AuIn2 (space group Fm-3m) (+1% biaxial strain in the (001) plane, other dimensions held) was studied in DFT-PBE, where its density of states within about 0.2 eV of the Fermi level equals 0.354 states/eV per atom, its mean Fermi velocity equals 11.42 10⁵ m/s, its energy relative to the unstrained cell equals 1.766 meV/atom and its mean in-plane stress, positive in tension equals 1.118 GPa.
cubic perovskite SrNbO₃ (uniaxial strain ∥ [001]: -3%) was studied in DFT-PBEsol, where its density of states within about 0.2 eV of the Fermi level equals 0.228 states/eV per atom, its energy relative to the unstrained cell equals 13.99 meV/atom and its uniaxial stress, positive in tension equals -11.81 GPa.
ThCo2Sn2 (space group P4/nmm) (no spin) was studied in DFT-r2SCAN, where its density of states within about 0.2 eV of the Fermi level equals 1.005 states/eV per atom.
MoAlN₂ (space group P4/mmm) was studied in PBEsol+SOC (remark: doubtful), where its density of states within about 0.2 eV of the Fermi level equals 0.466 states/eV per atom and its mean Fermi velocity equals 5.722 10⁵ m/s.
In₂BSb₃ (space group I-4m2) was studied in DFT (LDA), where its density of states within about 0.2 eV of the Fermi level equals 0.122 states/eV per atom, its shear modulus (Hill average) equals 25.21 GPa, its Young's modulus (Hill average) equals 66.04 GPa, its elastic constant C11 equals 85.52 GPa, its elastic constant C12 equals 39.52 GPa and its elastic constant C13 equals 44.30 GPa.
Within DFT-r2SCAN, CaZrPd₄P₄ (space group C2/m) (+0.5% (100) biaxial strain) is found to have a density of states within about 0.2 eV of the Fermi level of 0.307 states/eV per atom, an energy relative to the unstrained cell of 0.346 meV/atom and a mean in-plane stress, positive in tension of 0.768 GPa.
Within rev-vdW-DF2, Sb₂B₃N₅ (space group Fmm2) is found to have a density of states within about 0.2 eV of the Fermi level of 0.284 states/eV per atom.
Within DFT-r2SCAN, ZrMoN₂ (space group P-6m2) is found to have a density of states within about 0.2 eV of the Fermi level of 0.382 states/eV per atom and a mean Fermi velocity of 4.454 10⁵ m/s.
Hf3Ta2 (space group P3m1) was studied in DFT-r2SCAN, where its density of states within about 0.2 eV of the Fermi level equals 1.208 states/eV per atom.
ReMoTe₄ (space group P-6m2) was studied in rev-vdW-DF2, where its density of states within about 0.2 eV of the Fermi level equals 0.616 states/eV per atom, its spin polarisation near the Fermi level equals 16.41 % and its largest spin moment on one atom equals 0.374 μB.
Within DFT-PBEsol, Ir₂Si (space group P6₃/mmc) (P = 10 GPa) is found to have a density of states within about 0.2 eV of the Fermi level of 0.458 states/eV per atom.
Within DFT-PBEsol, Cu2FeSnSe4 (space group I-42m) (-1.5% uniaxial strain along [110]) is found to have a density of states within about 0.2 eV of the Fermi level of 0.457 states/eV per atom, a spin polarisation near the Fermi level of -45.04 %, a largest spin moment on one atom of 2.971 μB, an energy relative to the unstrained cell of 1.003 meV/atom and a uniaxial stress, positive in tension of -0.905 GPa.